When the reaction OH* + OctSH → C8H17S* + H2O (OctSH = 1-octanethiol) on amorphous HfO₂ surface bearing 6.7 OH groups per nm² (surface cell area 2.39 nm², p = 10 Pa) is calculated with transition-state theory on ωB97M-V//r²SCAN+rVV10 (remark: r2SCAN+rVV10 missed its lab check on sticking probabilities; a lower path may exist; one patch of a glass that a learned potential made), the log10 of the net rate per site in s⁻¹, ignoring competing reactions (150 °C) is 1.1, the log10 of the net rate per site in s⁻¹, ignoring competing reactions (250 °C) is 3.4, the log10 of the net rate per site in s⁻¹, ignoring competing reactions (350 °C) is 3.1 and the log10 of the net rate per site in s⁻¹, ignoring competing reactions (450 °C) is 2.7.